Cr3MnZr2 (C2/m, no. 12), (20-1) slab, outermost layer Cr2Mn, subsurface Zr
functional: r2SCAN
work function: 4.38 eV

Ba2LaO6Ta (C2/m, no. 12), Va_{Ba} center
functional: r²SCAN with HSE06 band edges
remark: further charges may be stable
zero phonon line (electron capture at charge -1): 3.97 eV
relaxation energy (electron capture at charge -1): 1.43 eV
mean phonon energy (electron capture at charge -1): 54 meV
lower bound on the Huang Rhys factor (electron capture at charge -1): 26.4
classical barrier to nonradiative capture (electron capture at charge -1): 1.12 eV
emission peak if radiative (electron capture at charge -1): 2.53 eV